Computed values

Crystal; System; Functional; Remark; Result
interstitial C at the asymmetric 61.9° grain boundary (1 -5 5)/(-7 -1 1) (Σ17) in bcc Mo; site ranked 20 of 64 from the most stable by a learned potential, 0.71 solute atoms per nm²; PBEsol + Landauer transport; the same calculation in r2SCAN missed its lab check on pure metals' clean boundaries; "increase in resistance-area product over the clean boundary 0.032 fΩ m²; area-specific resistance 0.931 fΩ m²; average probability that an electron coming from the (1 -5 5) grain is reflected 52.5 %; average probability that an electron coming from the (-7 -1 1) grain is reflected 54.8 %; conductance per area from the Landauer formula 0.5764 ×10¹⁵ S/m²"
Al at the Σ11 (332)[1-10] symmetric tilt grain boundary in fcc Cu; substituting for Cu, 0.83 solute atoms per nm²; r2SCAN + Landauer transport; "this method missed its lab check on pure metals' clean boundaries; may not be converged"; "increase in resistance-area product over the clean boundary 0.001 fΩ m²; area-specific resistance 0.183 fΩ m²; electron reflection coefficient R (mean) 17.1 %; conductance per area from the Landauer formula 0.9302 ×10¹⁵ S/m²"
Mn-doped Σ9 (221)[1-10] symmetric tilt grain boundary in fcc Ir; taking the place of iridium atoms, 4.51 solute atoms per square nanometre; LDA + Landauer transport; "the same calculation in r2SCAN missed its lab check on pure metals' clean boundaries; what a magnetic solute adds depends strongly on the functional; may not be converged"; "increase in resistance-area product over the clean boundary 0.121 fΩ m²; area-specific resistance 0.727 fΩ m²; electron reflection coefficient R (mean) 59.0 %; conductance per area from the Landauer formula 0.8121 ×10¹⁵ S/m²"
interstitial O at the (10 -9 -1 7)/(5 -11 6 7) asymmetric grain boundary (22°) of hcp Ru; rank 85 among 136 sites, lowest MLIP energy first, solute density 0.84 nm⁻²; PBEsol + Landauer transport; the same calculation in r2SCAN missed its lab check on pure metals' clean boundaries; "increase in resistance-area product over the clean boundary 0.056 fΩ m²; area-specific resistance 0.724 fΩ m²; average probability that an electron coming from the (10 -9 -1 7) grain is reflected 52.8 %; average probability that an electron coming from the (5 -11 6 7) grain is reflected 53.9 %; conductance per area from the Landauer formula 0.7373 ×10¹⁵ S/m²"
Mg substituting for Ru at the Σ3 (112)[1-10] symmetric tilt grain boundary in CsCl-type RuAl; 4.59 solute atoms per nm²; PBEsol + Landauer transport; "the same calculation in r2SCAN missed its lab check on pure metals' clean boundaries; the solute changed the boundary's structure; may not be converged"; "increase in resistance-area product over the clean boundary 1.21 fΩ m²; area-specific resistance 1.84 fΩ m²; electron reflection coefficient R (mean) 71.5 %; conductance per area from the Landauer formula 0.3894 ×10¹⁵ S/m²"
Co_Al substitution at the Σ3 (111)[1-10] STGB in CsCl-type NiAl; areal solute density 1.76 atoms/nm²; LDA + Landauer transport; "the same calculation in r2SCAN missed its lab check on pure metals' clean boundaries; what a magnetic solute adds depends strongly on the functional; may not be converged"; "increase in resistance-area product over the clean boundary 0.362 fΩ m²; area-specific resistance 1.04 fΩ m²; electron reflection coefficient R (mean) 53.0 %; conductance per area from the Landauer formula 0.5096 ×10¹⁵ S/m²"
Si substituting for Co at the Σ9 (221)[1-10] symmetric tilt grain boundary in fluorite CoSi2; 2.36 solute atoms per nm²; PBEsol + Landauer transport; "the same calculation in r2SCAN missed its lab check on pure metals' clean boundaries; may not be converged"; "increase in resistance-area product over the clean boundary 0.31 fΩ m²; area-specific resistance 2.21 fΩ m²; electron reflection coefficient R (mean) 64.4 %; conductance per area from the Landauer formula 0.2918 ×10¹⁵ S/m²"
Zn at the Σ5 (210)[001] symmetric tilt grain boundary in fcc Rh; substituting for Rh, 6.19 solute atoms per nm²; LAK + Landauer transport; "the same calculation in r2SCAN missed its lab check on pure metals' clean boundaries; may not be converged"; "increase in resistance-area product over the clean boundary 0.397 fΩ m²; area-specific resistance 0.698 fΩ m²; electron reflection coefficient R (mean) 62.4 %; conductance per area from the Landauer formula 0.8929 ×10¹⁵ S/m²"
P at the Σ7(321)[-111] symmetric tilt GB in bcc W; interstitial impurity, 2.66 impurity atoms per nm²; PBEsol + Landauer transport; "the same calculation in r2SCAN missed its lab check on pure metals' clean boundaries; may not be converged"; "increase in resistance-area product over the clean boundary 0.46 fΩ m²; area-specific resistance 1.56 fΩ m²; electron reflection coefficient R (mean) 58.7 %; conductance per area from the Landauer formula 0.3769 ×10¹⁵ S/m²"